Ni(Al) in AlIr [Pm-3m, no. 221] was studied in GGA-PBEsol (remark: it's magnetic in only some functionals), where its m_loc(Ni defect), sign relative to the total moment of the cell equals 0.00 Bohr magnetons.

Within GGA-PBEsol, Ni(Rh) in Rh (rhodium metal) [Fm-3m, no. 225] (remark: it's magnetic in only some functionals) is found to have a m_loc(Ni defect), sign relative to the total moment of the cell of 0.00 Bohr magnetons.

Ni(Si) in RhSi (rhodium silicide) [Pnma, no. 62] was studied in GGA-PBEsol (remark: it's magnetic in only some functionals), where its m_loc(Ni defect), sign relative to the total moment of the cell equals 0.00 Bohr magnetons.